First-principles data

* BaZnO2 [P3121], electrons: HSE06 + spin-orbit coupling maximum PF/τ at 300 K 2.6 ×10¹⁰ W/(m K² s), maximum PF/τ at 600 K 7.1 ×10¹⁰ W/(m K² s), maximum PF/τ at 900 K 13 ×10¹⁰ W/(m K² s)
* Ge5As2Te8 [P-3m1]: r2SCAN+rVV10 formation energy per atom -0.01 eV per atom
* BiCr₃(BO₃)₄ [R32]: r2SCAN+U (remark: without LO-TO splitting) highest optical phonon frequency at Γ 1313 cm^-1
* In2V2O7 [Fd-3m]: r2SCAN+U calculated band gap 0.62 eV